Simulation summary

When YCuAlP [P4/nmm] is calculated with r²SCAN+rVV10, the atomic volume is 18.8 Å^3/atom.
When RhVS<sub>3</sub> [Pnma] is calculated with r²SCAN+rVV10, the ρ is 5.15 g/cm3, the E<sub>compound</sub> − E<sub>competing</sub> phases is 55 meV/atom and the energy of cohesion is 4.89 eV/atom.
When Cs5Ge2TeS6 [C2/m] is calculated with r2SCAN, the calculated band gap E<sub>g</sub> is 1.38 eV.
When BaHg<sub>2</sub>(AsO<sub>4</sub>)<sub>2</sub> [R-3] is calculated with r2SCAN, the enthalpy of formation is -1.44 eV/atom.
When FeAlVO<sub>5</sub> [C2/c] is calculated with r²SCAN+U, the G is 69 GPa and the modulus of elasticity in tension is 184 GPa.
We ran r2SCAN on YVSi [Pnma] and found that its G is 67 GPa and its modulus of elasticity in tension is 162 GPa.
We ran PBEsol on MgCrN<sub>2</sub> [R-3m] and found that its highest magnetic moment on any atom is 1.26 μB, its magnetization is 0.00 T, its Fermi-level spin polarization magnitude is 0.00 % and its energy gain of the FM state over the most stable alternative spin configuration is -56 meV per magnetic atom.
When Ni<sub>3</sub>Ga<sub>2</sub>Ge [C2/m] is calculated with r2SCAN, the atomic volume is 13.2 Å^3/atom.